r²SCAN predicts that the (1 1 0) Ag3La4Pd surface [P4/mmm] (10.6 Å film) has a surface energy of 0.8 J/m2. MACE-MPA-0 (machine-learned potential) gives the (110) surface of CuSbTe [Pnma] (8.2 Å film) a surface energy of 0.4 J/m2. GGA-PBEsol gives the (1 0 0) HgS2Sn surface [P-1] (7.5 Å film) a surface energy of 0.3 J/m2. GGA-PBEsol predicts that a (3 1 1)-oriented surface of RaF2 (radium difluoride) [Fm-3m] (9.5 Å film) has a surface energy of 0.7 J/m2. HSE12 gives the (001) surface of MgAgF4 [P21/c] (13.5 Å film) (remark: doubtful: it includes the strain energy of another functional's geometry) a surface energy of 0.5 J/m2. HSE predicts that the (1 1 0) Ge4VW surface [P4/mmm] (9.3 Å film) (remark: doubtful: it includes the strain energy of another functional's geometry) has a surface energy of 1.7 J/m2. r²SCAN gives the (1 1 0) CuHfZr2 surface [P4/mmm] (4.4 Å film) a surface energy of 1.6 J/m2. r²SCAN predicts that the (001) surface of Cs2HgBr [Cmcm] (5.2 Å film) has a surface energy of 0.2 J/m2. GGA-PBEsol predicts that the (0 1 0) CuNbO3 surface [P-1] (18.0 Å film) has a surface energy of 0.7 J/m2. r²SCAN predicts that the (001) surface of tetragonal YNbO4 [I41/a] (8.2 Å film) has a surface energy of 1.0 J/m2. r²SCAN predicts that the (1 1 0) AgNiSr3 surface [C2/m] (12.0 Å film) has a surface energy of 0.6 J/m2. PET-OMAD-S (machine-learned potential) predicts that the (10-10) AlNSiTi surface [P63mc] (9.8 Å film) (remark: doubtful: the cells may differ in a second way, such as a distortion that only some of them made, so their differences needn't come from the stated change) has a surface energy of 1.5 J/m2. N12 predicts that the (1 0 0) Ag2Au2La surface [I4/mmm] (10.0 Å film) has a surface energy of 1.0 J/m2. r²SCAN predicts that the (100) surface of La5NiTe2 [Pbam] (12.1 Å film) has a surface energy of 0.7 J/m2. r²SCAN+SOC predicts that the (0 0 1) Ga2SrZn surface [Cmcm] (13.4 Å film) (remark: doubtful: it includes the strain energy of another functional's geometry) has a surface energy of 0.4 J/m2. EAM (force field) predicts that the (1 1 0) MoPt4 surface [I4/mmm] (3.9 Å film) has a surface energy of 2.3 J/m2. GGA-PBEsol predicts that the (100) surface of YNbAsO [P4/nmm] (9.8 Å film) has a surface energy of 1.7 J/m2. GGA-PBEsol gives a (11-20)-oriented surface of CaZnOS (calcium zinc oxysulfide) [P63mc] (7.5 Å film) a surface energy of 0.8 J/m2. r²SCAN+rVV10 predicts that the (11-20) AlAs3In4N2 surface [R3m] (5.9 Å film) has a surface energy of 0.7 J/m2. PET-OMat-S (machine-learned potential) predicts that the (11-20) Sr4Te3 surface [R-3m] (11.5 Å film) has a surface energy of 0.4 J/m2. MACE-MPA-0 (machine-learned potential) predicts that a (0 0 1)-oriented surface of NaP (sodium monophosphide) [P212121] (10.0 Å film) has a surface energy of 0.4 J/m2. LDA predicts that the (0 1 0) ordered Mg0.5Zn0.5S surface [Pnma] (9.1 Å film) (remark: doubtful: it includes the strain energy of another functional's geometry) has a surface energy of 0.8 J/m2. r²SCAN+rVV10 gives the (100) surface of PbB2Se4 [I422] (11.1 Å film) a surface energy of 0.4 J/m2. WC gives the (100) surface of MgZr2Sn [I4/mmm] (4.3 Å film) (remark: doubtful: it includes the strain energy of another functional's geometry) a surface energy of 1.5 J/m2.